Simulation summary

Q: What does DFT-HSE06 give for the (010) surface of YSc5S6 in C2/m (11.0 Å film) (remark: doubtful: it includes the strain energy of another functional's geometry)?
A: The surface energy is 0.97 J/m².

Q: What does DFT-HSE06 give for a W<sub>4</sub>Ni<sub>3</sub>(010) slab in Cm (6.6 Å film) (remark: doubtful: it includes the strain energy of another functional's geometry)?
A: The surface energy is 2.87 J/m².

Task: estimate the EAM (force field) result for a NiAg<sub>2</sub>Cu<sub>4</sub>(11-20) slab in R3m (4.0 Å film).
Answer: surface energy 1.46 J/m²

Q: What does PET-OMat-S (machine-learned potential) give for the (110) surface of Sc3VRu4 in P4/mmm (10.9 Å film)?
A: The surface energy is 1.86 J/m².

Q: What does r²SCAN+SOC give for an Y<sub>4</sub>ScCu<sub>5</sub>(101) slab in P4/mmm (13.3 Å film) (remark: doubtful: it includes the strain energy of another functional's geometry)?
A: The surface energy is 1.50 J/m².

Task: estimate the vdW-DF3-opt1 result for the (100) surface of Ni8SnAs2 in P-1 (8.2 Å film) (remark: doubtful: it includes the strain energy of another functional's geometry).
Answer: surface energy 1.56 J/m²

Task: estimate the DFT-HSE06 result for a Fe<sub>4</sub>Co<sub>3</sub>Pd(100) slab in I4/mmm (7.7 Å film) (remark: doubtful: it includes the strain energy of another functional's geometry).
Answer: surface energy 2.21 J/m²

Task: estimate the DFT-HSE06 result for a HfAs(001) slab in Cmcm (17.5 Å film) (remark: doubtful: it includes the strain energy of another functional's geometry).
Answer: surface energy 1.84 J/m²

Task: estimate the optB86b-vdW result for a ZrCuSn(010) slab in Pnma (8.6 Å film) (remark: doubtful: it includes the strain energy of another functional's geometry).
Answer: surface energy 1.65 J/m²

Q: What does DFT-PBEsol give for a RbIrTe<sub>2</sub>(11-20) slab in R-3m (6.2 Å film)?
A: The surface energy is 0.63 J/m².

Task: estimate the vdW-DF-cx result for a MgRhCuSn(110) slab in F-43m (11.1 Å film) (remark: doubtful: it includes the strain energy of another functional's geometry).
Answer: surface energy 1.30 J/m²

Task: estimate the EAM (force field) result for a PtAu(110) slab in P4/nmm (7.9 Å film).
Answer: surface energy 0.86 J/m²

Task: estimate the r²SCAN+SOC result for a Hf<sub>3</sub>NbCN<sub>2</sub>(010) slab in Imm2 (6.8 Å film) (remark: doubtful: it includes the strain energy of another functional's geometry).
Answer: surface energy 1.58 J/m²

Q: What does PET-OMat-S (machine-learned potential) give for a ZrMnGe(010) slab in Pnma (3.7 Å film)?
A: The surface energy is 1.90 J/m².

Q: What does DFT-PBEsol give for a MgAgBi(110) slab in F-43m (16.4 Å film)?
A: The surface energy is 0.62 J/m².

Q: What does DFT-PBEsol give for a SrS<sub>2</sub>(010) slab in C2/c (11.2 Å film)?
A: The surface energy is 0.76 J/m².

Q: What does WC give for a Ca<sub>6</sub>ZnAl(100) slab in I4/mmm (7.9 Å film) (remark: doubtful: it includes the strain energy of another functional's geometry)?
A: The surface energy is 0.77 J/m².

Q: What does MACE-MPA-0 (machine-learned potential) give for a Hf<sub>2</sub>RuRh(110) slab in P4/mmm (9.1 Å film)?
A: The surface energy is 1.67 J/m².

Q: What does DFT-PBEsol give for the (010) surface of Sc3In2Se6 in C2/m (11.5 Å film)?
A: The surface energy is 0.78 J/m².

Q: What does DFT-r2SCAN give for a TaW<sub>2</sub>Mo(010) slab in Imm2 (4.5 Å film)?
A: The surface energy is 3.18 J/m².

Q: What does DFT-r2SCAN give for the (11-20) surface of CuGePSe in R3m (17.3 Å film)?
A: The surface energy is 0.56 J/m².

Task: estimate the DFT-HSE06 result for a CsHg<sub>2</sub>InSe<sub>4</sub>(100) slab in I222 (13.7 Å film).
Answer: surface energy 0.27 J/m²

Q: What does DFT-r2SCAN give for a ZrMnPt<sub>2</sub>(100) slab in I4/mmm (10.0 Å film)?
A: The surface energy is 1.80 J/m².

Q: What does DFT-PBEsol give for a Zr<sub>4</sub>PtCu(110) slab in P4/mmm (7.0 Å film)?
A: The surface energy is 1.90 J/m².

Task: estimate the SG4 result for a Ta<sub>10</sub>Nb(001) slab in C2/m (14.2 Å film) (remark: doubtful: it includes the strain energy of another functional's geometry).
Answer: surface energy 2.97 J/m²

Task: estimate the r²SCAN+rVV10 result for a ScAl<sub>2</sub>(10-10) slab in P6<sub>3</sub>/mmc (4.6 Å film).
Answer: surface energy 1.50 J/m²

Task: estimate the PET-OMat-S (machine-learned potential) result for a CdHgTe<sub>2</sub>(11-20) slab in P3m1 (9.2 Å film).
Answer: surface energy 0.11 J/m²

Task: estimate the DFT-HSE06 result for the (100) surface of Zr2AgAl2 in P4/mbm (9.9 Å film) (remark: doubtful: it includes the strain energy of another functional's geometry).
Answer: surface energy 1.92 J/m²

Task: estimate the MS1 result for a Mg<sub>3</sub>Ir<sub>2</sub>RhGa<sub>3</sub>(10-10) slab in P-62m (6.3 Å film) (remark: doubtful: it includes the strain energy of another functional's geometry).
Answer: surface energy 1.74 J/m²

Task: estimate the DFT-HSE06 result for the (0001) surface of Mg2Sc2Ag3 in R-3m (14.2 Å film) (remark: doubtful: it includes the strain energy of another functional's geometry).
Answer: surface energy 0.79 J/m²

Task: estimate the DFT-r2SCAN result for a Sc<sub>3</sub>NiGa<sub>3</sub>Ge<sub>2</sub>(10-10) slab in P-62m (22.9 Å film).
Answer: surface energy 1.03 J/m²

Q: What does DFT-PBEsol give for a BaH<sub>4</sub>O<sub>2</sub>Br<sub>2</sub>(001) slab in C2/c (3.8 Å film)?
A: The surface energy is 0.22 J/m².